Calculated properties

CuAu5 (space group Cmmm) / PET-OMat-S (machine-learned potential) / min. optical phonon freq. at Γ (imag. as negative) 52.03 cm⁻¹
BaPdO3 (space group P63/mmc) / MACE-MPA-0 (machine-learned potential) / min. optical phonon freq. at Γ (imag. as negative) -76.28 cm⁻¹
PtS2Cl2 (space group C2/m), +0.8% uniaxial strain along [010] / r2SCAN+D3(BJ) / min. optical phonon freq. at Γ (imag. as negative) 102.7 cm⁻¹
ScInN2 (space group P4/nmm) / r²SCAN / min. optical phonon freq. at Γ (imag. as negative) 118.8 cm⁻¹ / directionally averaged lattice thermal conductivity κ_L at room temperature 14.28 W m⁻¹ K⁻¹ / phonon thermal conductivity κ_ph in the plane normal to c at room temperature 16.08 W m⁻¹ K⁻¹ / c-axis phonon thermal conductivity κ_ph at room temperature 10.68 W m⁻¹ K⁻¹ / isotropic average of the lattice thermal conductivity tensor at room temperature in the absence of isotopic disorder 14.30 W m⁻¹ K⁻¹
LaPtGe2Si (space group I4mm) / MACE-MPA-0 (machine-learned potential) / min. optical phonon freq. at Γ (imag. as negative) 76.22 cm⁻¹
Ir2SnPb3 (space group Pn-3m) / GAM / min. optical phonon freq. at Γ (imag. as negative) 47.06 cm⁻¹
SnGe2Si2 (space group Cm) / PET-MAD-S 1.6 (machine-learned potential) / min. optical phonon freq. at Γ (imag. as negative) 56.57 cm⁻¹
Zn3GeN (space group Pm-3m) / PET-MAD-S 1.6 (machine-learned potential) / min. optical phonon freq. at Γ (imag. as negative) -43.34 cm⁻¹
spinel magnesium indium selenide / r²SCAN / min. optical phonon freq. at Γ (imag. as negative) 43.03 cm⁻¹ / directionally averaged lattice thermal conductivity κ_L at room temperature 3.477 W m⁻¹ K⁻¹ / isotropic average of the lattice thermal conductivity tensor at room temperature in the absence of isotopic disorder 3.496 W m⁻¹ K⁻¹
FeNbO4 (space group Pnc2) / HSE (remark: not the ground state) / min. optical phonon freq. at Γ (imag. as negative) 126.4 cm⁻¹
Ba5In (space group P4/mmm), +2.4% equibiaxial strain in (100) / HSE12 / min. optical phonon freq. at Γ (imag. as negative) 19.40 cm⁻¹
Ni6CoSb (space group P-6m2) / GGA-PBEsol / min. optical phonon freq. at Γ (imag. as negative) 116.9 cm⁻¹
InGa4AlSb6 (space group P3m1) / GGA-PBEsol / min. optical phonon freq. at Γ (imag. as negative) 26.49 cm⁻¹
Pd2Cl5F3 (space group Cm), -1.2% equibiaxial strain in (001) / GGA-PBEsol / min. optical phonon freq. at Γ (imag. as negative) 54.40 cm⁻¹
NbCo2Pt (space group Fm-3m) / GGA-PBEsol / min. optical phonon freq. at Γ (imag. as negative) 131.8 cm⁻¹
BeIn2SnAs2P2 (space group C2), at 3 GPa / r²SCAN / min. optical phonon freq. at Γ (imag. as negative) 71.27 cm⁻¹